Calculated properties

Ti₂ZrPb₃O₉ (Cmm2, orthorhombic), +3.6% uniaxial strain along [010]; MACE-MPA-0 (machine-learned potential); energy relative to the unstrained cell: 5.297 meV/atom; uniaxial stress, positive in tension: 2.921 GPa